Computed values

r2SCAN run on Ba₃Sc₂NbO₉ (space group P3̄m1, No. 164) finished: relative change in magnetic moment per unit volumetric strain, (dM/M)/(dV/V) = 0.49, bulk modulus B = 146 GPa
r2SCAN run on MnNi₂Pt (space group P4/mmm, No. 123) finished: relative change in magnetic moment per unit volumetric strain, (dM/M)/(dV/V) = 0.54, bulk modulus B = 195 GPa
r2SCAN run on Nb₂V₃Fe (space group R3̄m, No. 166) finished: relative change in magnetic moment per unit volumetric strain, (dM/M)/(dV/V) = 4.01, bulk modulus B = 192 GPa
r2SCAN run on Sr₅Mg₄Ga₄ (space group I4/m, No. 87) finished: relative change in magnetic moment per unit volumetric strain, (dM/M)/(dV/V) = 1.45, bulk modulus B = 31.6 GPa
r2SCAN run on HfCrP (space group P-62m) finished: relative change in magnetic moment per unit volumetric strain, (dM/M)/(dV/V) = 1.61, bulk modulus B = 168 GPa
r2SCAN run on Y₂FeSi₄ (space group Amm2, No. 38) finished: relative change in magnetic moment per unit volumetric strain, (dM/M)/(dV/V) = 3.71, bulk modulus B = 80.1 GPa
r2SCAN run on La₂MgIn₂ (space group P4/mbm, No. 127) finished: relative change in magnetic moment per unit volumetric strain, (dM/M)/(dV/V) = 0.08, bulk modulus B = 46.5 GPa
r2SCAN run on Mn₄Ga₁₁ (space group P1̄, No. 2) finished: relative change in magnetic moment per unit volumetric strain, (dM/M)/(dV/V) = 1.22, bulk modulus B = 72.0 GPa
r²SCAN+U run on BaFeIrO6 (space group P312) finished: relative change in magnetic moment per unit volumetric strain, (dM/M)/(dV/V) = 0.30, bulk modulus B = 77.1 GPa
r2SCAN run on Ta2MnNi9 (space group P4/mmm) finished: relative change in magnetic moment per unit volumetric strain, (dM/M)/(dV/V) = 0.25, bulk modulus B = 219 GPa
r²SCAN+U run on Ca₂YWO₆ (space group P2₁/c, No. 14) finished: relative change in magnetic moment per unit volumetric strain, (dM/M)/(dV/V) = 0.50, bulk modulus B = 149 GPa
r2SCAN run on Fe₁₂As₅ (space group R32, No. 155) finished: relative change in magnetic moment per unit volumetric strain, (dM/M)/(dV/V) = 0.92, bulk modulus B = 119 GPa
r2SCAN run on Sc₃Fe₂RhGe₃ (space group Amm2, No. 38) finished: relative change in magnetic moment per unit volumetric strain, (dM/M)/(dV/V) = 1.13, bulk modulus B = 115 GPa
r2SCAN run on YMnRuSi₂ (space group I4̄m2, No. 119) finished: relative change in magnetic moment per unit volumetric strain, (dM/M)/(dV/V) = 0.93, bulk modulus B = 143 GPa
r2SCAN run on Hf₂V₃P₂ (space group C2/m, No. 12) finished: relative change in magnetic moment per unit volumetric strain, (dM/M)/(dV/V) = 12.4, bulk modulus B = 177 GPa
r2SCAN run on Mo3CrB4 (space group Imm2) finished: relative change in magnetic moment per unit volumetric strain, (dM/M)/(dV/V) = 3.93, bulk modulus B = 292 GPa
r2SCAN run on LaSc₂Mg (space group Immm, No. 71) finished: relative change in magnetic moment per unit volumetric strain, (dM/M)/(dV/V) = 3.19, bulk modulus B = 39.6 GPa
r2SCAN run on ScNiPtIn (space group F4̄3m, No. 216) finished: relative change in magnetic moment per unit volumetric strain, (dM/M)/(dV/V) = 5.37, bulk modulus B = 144 GPa
r2SCAN run on SrMn₃P₂ (space group C2/m, No. 12) finished: relative change in magnetic moment per unit volumetric strain, (dM/M)/(dV/V) = 0.64, bulk modulus B = 35.8 GPa
r²SCAN+U run on CaFe2O4-type NaTi₂O₄ finished: relative change in magnetic moment per unit volumetric strain, (dM/M)/(dV/V) = 0.26, bulk modulus B = 157 GPa
r2SCAN run on La₂TiZnAs₂O₂ (space group P4̄m2, No. 115) finished: relative change in magnetic moment per unit volumetric strain, (dM/M)/(dV/V) = 10.3, bulk modulus B = 72.0 GPa
r2SCAN run on CrNiPd₂ (space group P4/mmm, No. 123) finished: relative change in magnetic moment per unit volumetric strain, (dM/M)/(dV/V) = 1.03, bulk modulus B = 163 GPa
r2SCAN run on La₂CoNi₃As₄ (space group P4̄m2, No. 115) finished: relative change in magnetic moment per unit volumetric strain, (dM/M)/(dV/V) = 0.98, bulk modulus B = 120 GPa
r2SCAN run on Y₂CoPd (space group P4/mmm, No. 123) finished: relative change in magnetic moment per unit volumetric strain, (dM/M)/(dV/V) = 1.15, bulk modulus B = 86.3 GPa